Simulation summary

[PBEsol+DMFT] enargite-type Cu3SbS4, Cr on the Sb site, substituted fraction x = 1/4: maximum long-time d-shell magnetic moment in the paramagnetic phase = 2.237 Bohr magnetons, largest equal-time local magnetic moment of any d shell = 2.830 Bohr magnetons